Computed values

aqueous [Cu(NH3)2(H2O)4]³⁺, octahedral, triplet | B3LYP-D4/C-PCM with 12 explicit outer waters | mean length of the Cu–ammine bonds 2.041 Å | mean bond length ⟨Cu–O_w⟩ 2.028 Å | count of donated hydrogen bonds to outer-sphere water 12 | total number of HBs accepted from the outer solvating waters 1